First-principles data

According to DFT-PBEsol, antiperovskite FeCo3N (+2.4% uniaxial strain along [110]) has an energy difference ΔE with respect to the unstrained lattice of 4.878 meV per atom and a tension-positive uniaxial stress of 6.378 GPa.

At the mTASK level, delafossite cuprous aluminate in R-3m, no. 166 (-2% uniaxial strain along [0001]) shows a conduction-band effective mass of 0.76 m_0.

According to DFT-PBEsol, TiMnFe2Ir2Al2 in I-4, no. 82 has a formation energy of -0.56 eV/atom.

According to GFN1-xTB (tight binding), Mo4S2Se5Te in P3m1, no. 156 (remark: doubtful: it relaxed to a cell whose proportions differ from the given one's by over 8%) has a mean atomic volume of 19.4 Å^3/atom.

According to PET-OMAD-S+D3(BJ) (machine-learned potential), Cd2As3I in C2/c, no. 15 (+1% biaxial strain in the (010) plane) has an energy difference ΔE with respect to the unstrained lattice of 0.887 meV per atom and an average in-plane normal stress (+ tensile, − compressive) of 0.582 GPa.

At the r2SCAN+rVV10 level, CF3I in Cmce, no. 64 (at 1 GPa) shows a theoretical direct band gap of 3.700 eV.

At the DFT-r2SCAN level, Sc5Si4 in C2/m, no. 12 shows a N(E) within ~0.2 eV of EF of 0.634 states/eV per atom, a Hill shear modulus of 66.58 GPa, a VRH Young's modulus of 162.6 GPa, an isotropic Poisson ratio (VRH) of 0.221, a longitudinal acoustic velocity (polycrystalline average) of 7.492 km/s and an aggregate shear-wave velocity VS of 4.482 km/s.

At the HISS level, FeCo4Mn in P6/mmm shows a theoretical VBM–CBM gap of 0.00 eV.